First-principles data

formula, case, theory, average interfacial Al-O bond length (added atoms to substrate) [angstrom]
"Al-terminated CsCl-type NiAl(100) with 3.8 O atoms per nm², deposited at random and annealed", "2 structures sampled and averaged, surface repeat unit of 131 Å²", r2SCAN meta-GGA, 1.85